Calculations on sodium on the gallium site in GaAs (charge -1, spin 1/2, about C3v symmetry, nucleus: Ga with 4 As at 2.41 to 2.47 Å, 6.71 Å from the atom with the most spin, mean of 3 alike) with HSE yield a N↑ − N↓ in the atom's Voronoi cell of 0.004 electrons and a site-projected net spin of p character (PAW sphere) of 0.004 electrons.

With B3LYP-D4/C-PCM with no outer waters, we obtain for aqueous [Hf(C4H3O5)(OH)(H2O)3] (distorted capped octahedral, singlet, ligand bound by 1 alcohol O and 2 carboxyl O; ligand, in any protonation state: L-malate) an O–H bond length of the H with the most positive partial charge of 0.972 Å, a zero-point energy of 425.5 kJ mol⁻¹ and a coordination number of hafnium of 7.